Calculated properties

Within r2SCAN, Ag2AlGaO4 (I-4) is found to have a hydrostatic pressure coefficient of the energy gap of 2.0 meV/GPa, a calculated band gap volume deformation potential of -0.24 eV, a calculated rate of change of the minimum vertical gap with the natural logarithm of volume of -0.27 eV and a modulus of hydrostatic compression of 119 GPa.
Within r2SCAN, GeTi2 (I4/mcm) is found to have a Ti 3d electron count per atom (filled states) of 2.9, an occupied Ti 3d band centre relative to E_F of -1.24 eV, a Ge 4s electron count per atom (filled states) of 1.3, an occupied Ge 4s band centre relative to E_F of -9.20 eV, a Ge 4p electron count per atom (filled states) of 3.2 and an occupied Ge 4p band centre relative to E_F of -3.36 eV.
BiIn3Ti12 (Pmmm) was studied in r2SCAN, where its calculated VBM–CBM gap equals 0.00 eV.
RhV4W3 (Pmmm) was studied in r2SCAN, where its optical reflectivity R at 450 nm equals 56 %, its optical reflectivity R at 550 nm equals 60 %, its optical reflectivity R at 633 nm equals 65 % and its optical reflectivity R at 650 nm equals 66 %.
Within r2SCAN, Ca2RuZn2 (Immm) is found to have a d_NN(Ru–Zn) of 2.50 Å and a d_NN(Ca–Zn) of 3.06 Å.
Within r2SCAN, GeIrMn (P-62m) is found to have an unsigned on-site spin magnetic moment (Mn, w/ SOC) of 3.93 μ_B, an unsigned on-site spin magnetic moment (Ir, w/ SOC) of 0.17 μ_B and a net μ_spin (SOC) of 4.03 μB per formula unit.
Within r2SCAN, Mn3NiPt4 (Cmmm) (remark: metallic, and in good metals electrons carry most of the heat) is found to have a B/G of 2.09, a longitudinal wave speed c_L of 4.61 km/s, a transverse wave speed c_T of 2.49 km/s, a Debye velocity of 2.78 km/s, a Debye temperature of 341 K and a minimum lattice thermal conductivity of 0.91 W m-1 K-1.
AlGa6Sn (P4/mmm) was studied in r2SCAN, where its Sn 5s electron count per atom (filled states) equals 1.4, its occupied Sn 5s band centre relative to E_F equals -6.62 eV, its Sn 5p electron count per atom (filled states) equals 2.2 and its occupied Sn 5p band centre relative to E_F equals -3.78 eV.